Simulation summary

With HISS + transition-state theory with r2SCAN prefactors, we obtain for an O vacancy in amorphous Ga-Zn oxide (Ga:Zn = 5:1) (174-atom sample no. 1) (remark: a learned potential made the glass; not checked against measurements; corrected for the glass's own relaxation; a lower path may be missing) a log10 of the defect diffusion coefficient in cm²/s at 100 °C, with the Fermi level at the CBM and trapping at charge 0 of -44.0, a log10 of the defect diffusion coefficient in cm²/s at 200 °C, with the Fermi level at the CBM and trapping at charge 0 of -35.1, a log10 of the defect diffusion coefficient in cm²/s at 300 °C, with the Fermi level at the CBM and trapping at charge 0 of -29.2 and a log10 of the defect diffusion coefficient in cm²/s at 400 °C, with the Fermi level at the CBM and trapping at charge 0 of -25.1.
With B3LYP-D4/C-PCM, we obtain for the intermediate in the aqueous oxidation of the Si-Si bond of SiH2-SiH2 in the ring SiH2(SiH2)5 (a cluster model of amorphous silicon) by HO2⁻ (3 further explicit waters, etchant at 1 mol/L, multistep oxidation; at this point: adduct) a length of the Si–Si bond to the leaving group of 2.366 Å, a new Si–O bond length of 1.871 Å and an angle between the newly bound group and the leaving group at the reaction center of 86 deg.